With GFN1-xTB (tight binding), we obtain for zinc-blende SiGe (F-43m) an isotropic shear modulus μ (Hill approximation) of 39.20 GPa, a modulus of elasticity (Hill average) of 100.4 GPa and an E − E(Imm2) of 8.91 meV/atom.
Calculations on SrTi2ZrO6 (P4/mmm, #123) (at 12 GPa) with GGA-PBE yield a V/N of 11 Å3/atom.